First-principles data

* inverse perovskite Ti3InN, Cl substitutional on N (ClN), 11.1% Cl: PBEsol (remark: doubtful: the moment doesn't fit the electron count, so bands are partly filled on this k-mesh) total spin magnetic moment of the cell 3.463 μB, largest local magnetic moment (spin contribution) 0.152 μB
* LaScBi2O6 (R3), Cd substitutional on Bi (CdBi) (site 2 of 2), 1 in 6: r2SCAN substitution energy E_sub 1.01 eV